Simulation summary

At the rev-vdW-DF2 level, cyclic C(CH3)CHC(CH3)OSiO adsorbed on the Rh(111) surface shows a shortest bond from adsorbate Si to surface Rh of 2.26 Å, a longest C-C bond length within the adsorbate of 1.49 Å, a longest C-O bond length within the adsorbate of 1.32 Å and a O-Si bond length within the adsorbate of 1.77 Å.